{"formula": "amorphous HfF4", "case": "reaction Hf* + 4 F* + 4 Sn(acac)2(g) → Hf vacancy + Hf(acac)4(g) + 4 SnF(acac)(g) at a top Hf atom (originally bonded to 6 F), 1.39 nm^2 surface supercell", "xc": "r2SCAN+rVV10", "remark": "this method missed its lab check on which materials etch; one site of one small amorphous model", "overall reaction energy per atom removed [eV]": 2.04}
{"formula": "bulk solid phase of AlF3", "sg": "R-3c", "case": "etch reaction AlF3(s) + pyridine(g) → AlF3(py)(g) (py = pyridine)", "xc": "RPBE//r2SCAN+rVV10", "remark": "only r2SCAN+rVV10 has a lab check's verdict", "overall reaction energy per atom removed [eV]": 0.28}